Calculations on Ba2ScNpS6 [P21/c, monoclinic] with r²SCAN+rVV10 yield an absolute local spin moment on Np including SOC of 2.10 Bohr magnetons.

With r²SCAN+U, we obtain for CoRh2TeO8 [Cmmm, orthorhombic] an absolute local spin moment on Co including SOC of 2.78 Bohr magnetons and an absolute local spin moment on Rh including SOC of 0.36 Bohr magnetons.

Calculations on FrUZrTe5 [Pmma, orthorhombic] with r²SCAN+rVV10 yield an absolute local spin moment on U including SOC of 2.19 Bohr magnetons and a total spin magnetization with SOC of 2.22 μB per formula unit.

With r²SCAN+rVV10, we obtain for RbFe2Te3 [Cmcm, orthorhombic] an absolute local spin moment on Fe including SOC of 3.19 Bohr magnetons.

Calculations on MoNiPt6 [P4/mmm] with DFT (r2SCAN) yield an absolute local spin moment on Mo including SOC of 0.23 Bohr magnetons, an absolute local spin moment on Ni including SOC of 1.01 Bohr magnetons and a total spin magnetization with SOC of 0.26 μB per formula unit.

With DFT (r2SCAN), we obtain for Y5Ir4Au [P4/mmm, tetragonal] an absolute local spin moment on Ir including SOC of 0.21 Bohr magnetons.

Calculations on Np4Ru7Ge6 [Im-3m, cubic] with DFT (r2SCAN) yield an absolute local spin moment on Np including SOC of 2.86 Bohr magnetons and a total spin magnetization with SOC of 10.10 μB per formula unit.

Calculations on SrSnVO5 [C2/c, monoclinic] with r²SCAN+U yield an absolute local spin moment on V including SOC of 0.72 Bohr magnetons.